{"compound": "PdPtNi2Si2", "space_group": "P21/m", "method": "DFT-PBEsol", "density of states within about 0.4 eV of the Fermi energy [states/eV per atom]": 0.198}
{"compound": "CaMn4Ge6", "space_group": "I-42m", "method": "DFT-PBEsol", "formation energy [eV/atom]": -0.19}
{"compound": "CaPtH4", "system": "(001) film, about 10 Å thick (on the ordered crystal's own axes)", "method": "HSE12", "calculated energy gap [eV]": 2.74}
{"compound": "HfTiSi", "space_group": "P31m", "system": "vanadium replacing Ti, 1 of 9 replaced", "method": "DFT-HSE06", "density of states within about 0.4 eV of the Fermi energy [states/eV per atom]": 0.367}
{"compound": "Ni8AgCu3Sn4", "space_group": "P4/mmm", "system": "Sb replacing Sn (Sb_Sn) (next to 4 Ag, 2 Cu and 8 Ni), 1 of 8 replaced", "method": "DFT (LDA)", "density of states within about 0.4 eV of the Fermi energy [states/eV per atom]": 0.573}
{"compound": "CaZrO3", "system": "slab model of the (010) surface, ~10 Å thick, indexed on the ordered crystal's axes, outermost Ca replaced by Zn", "method": "DFT-HSE06", "ionisation energy [eV]": 6.95}
{"compound": "ordered Hf0.5Ti0.5Te2", "space_group": "Imma", "method": "DFT-r2SCAN", "density of states within about 0.4 eV of the Fermi energy [states/eV per atom]": 0.349}
{"compound": "CaInAs", "space_group": "P4/nmm", "method": "PET-OMAD-S (machine-learned potential)", "wavenumber of the lowest-lying optical phonon at the Brillouin zone centre (negative if imaginary) [cm-1]": 40.87}
{"compound": "ordered In0.5Ga1.5NAs", "space_group": "Pm", "system": "neutral antisite As on the N sublattice (As_N) (next to 3 Ga and 1 In), 32-site supercell", "method": "DFT-HSE06", "density of states within about 0.4 eV of the Fermi energy [states/eV per atom]": 0.046}
{"compound": "In5NP3As", "space_group": "Cm", "method": "MS1", "remark": "doubtful: it includes the strain energy of another functional's geometry", "formation energy [eV/atom]": -0.10}
{"compound": "ordered CuIn1.5Ga0.5", "space_group": "P-4m2", "system": "neutral antisite In on the Ga sublattice (In_Ga), vs. pure elements, 24 atoms/cell", "method": "r2SCAN+D3(BJ)-ATM", "remark": "doubtful: it includes the strain energy of another functional's geometry", "E_f [eV]": -0.13}
{"compound": "Y6As2PTe3", "space_group": "P-1", "method": "DFT-r2SCAN", "unit-cell parameter a [angstrom]": 4.175, "length of lattice vector b [angstrom]": 8.547, "length of lattice vector c [angstrom]": 9.514}
{"compound": "KYO2", "space_group": "P63/mmc", "system": "(11-20) surface, 8.6 Å film", "method": "N12-SX", "calculated E_g^dir [eV]": 2.626}
{"compound": "H6NC2OCl", "space_group": "P21/m", "system": "As replacing C (As_C) (next to 3 H), 1 of 8 replaced", "method": "r2SCAN+rVV10", "total magnetization of the cell [Bohr magnetons]": 1, "largest local spin magnetic moment μ_spin [Bohr magnetons]": 0.285}
{"compound": "ZrNbNi2Si4", "space_group": "P4mm", "method": "DFT-PBEsol", "density of states within about 0.4 eV of the Fermi energy [states/eV per atom]": 0.588}
{"compound": "Y2Sc2Ge2N", "space_group": "I4/mmm", "system": "(100) face, 10.6 Å thick", "method": "DFT-r2SCAN", "density of states within about 0.2 eV of the Fermi energy [states/eV per atom]": 0.468}
{"compound": "Zr4PtGa3", "space_group": "P4/mmm", "method": "DFT-PBEsol", "density of states within about 0.4 eV of the Fermi energy [states/eV per atom]": 0.650}
{"compound": "V6NiPt3", "space_group": "Amm2", "method": "PET-OMat-S (machine-learned potential)", "Debye temperature from elastic constants [K]": 232.9}
{"compound": "hexagonal K3Bi", "space_group": "P63/mmc", "system": "Sn replacing Bi (Sn_Bi), 1 of 6 replaced", "method": "CAM-B3LYP", "calculated largest energy gap near the Fermi level [eV]": 0.815, "calculated gap between the highest occupied and lowest unoccupied levels [eV]": 0.000, "total magnetization of the cell [Bohr magnetons]": 1, "largest local spin magnetic moment μ_spin [Bohr magnetons]": 0.566}
{"compound": "SrRuOsO6", "space_group": "P312", "system": "(11-20) face, 10.5 Å thick", "method": "DFT-HSE06", "remark": "doubtful", "magnetic moment [μB per atom]": 0.11}
{"compound": "LiAgGa2Se4", "space_group": "I-4", "system": "neutral Se-on-Ag antisite, 32-atom cell, from the pure elements", "method": "DFT-r2SCAN", "E_f [eV]": 2.04}
{"compound": "A15 Nb3Ir", "system": "Li replacing Nb (Li_Nb), 1 of 24 replaced", "method": "DFT-HSE06", "density of states within about 0.4 eV of the Fermi energy [states/eV per atom]": 0.452}
{"compound": "Ca2CdO3", "space_group": "Immm", "method": "DFT-HSE06", "unit-cell parameter a [angstrom]": 3.377, "length of lattice vector b [angstrom]": 4.769, "length of lattice vector c [angstrom]": 10.05, "mass density [g/cm^3]": 4.936, "average nearest-neighbor distance [angstrom]": 2.375, "smallest interatomic separation [angstrom]": 2.366}
{"compound": "V2WRh", "space_group": "P4/mmm", "system": "(110) face, 4.3 Å thick", "method": "DFT (LDA)", "density of states within about 0.2 eV of the Fermi energy [states/eV per atom]": 1.009}
{"compound": "Ti2V3C4", "space_group": "C2/m", "system": "Ta replacing vanadium (Ta_V) (6-fold site), 1 of 9 replaced", "method": "DFT-r2SCAN", "density of states within about 0.4 eV of the Fermi energy [states/eV per atom]": 0.420}
{"compound": "MgB2", "system": "slab model of the (10-11) surface, ≈11 Å thick, Mg → Al substitution at the outermost Mg sites", "method": "DFT-HSE06", "workfunction [eV]": 4.34}
{"compound": "Mo2AlC", "space_group": "R3m", "method": "DFT-PBEsol", "remark": "without LO-TO splitting", "highest Γ-point phonon frequency [cm-1]": 672}
{"compound": "CoNi3", "space_group": "R-3m", "system": "(10-10) face, 4.2 Å thick", "method": "DFT-r2SCAN", "average nearest-neighbor distance [angstrom]": 2.372, "extent of the slab's atomic coordinates along the surface normal [angstrom]": 3.290, "smallest interatomic separation [angstrom]": 2.333}
{"compound": "stannite Cu2HgSiTe4", "space_group": "I-42m", "system": "Cl substituting for Te, 1 in 16", "method": "DFT-r2SCAN", "total magnetization of the cell [Bohr magnetons]": 1, "largest local spin magnetic moment μ_spin [Bohr magnetons]": 0.288}
{"compound": "CoFe", "space_group": "P-6m2", "system": "Al substituting for Fe, 1 in 18", "method": "DFT-r2SCAN", "substitution energy E_sub [eV]": -0.70}
{"compound": "Co2PtCu4Al3", "space_group": "P3m1", "system": "Zn replacing Cu (Zn_Cu) (site 4 of 4), 1 of 12 replaced", "method": "DFT-PBEsol", "substitution energy E_sub [eV]": -0.38}
{"compound": "AuCu2", "space_group": "I41/amd", "method": "MACE-MPA-0 (machine-learned potential)", "formation energy [eV/atom]": -0.03}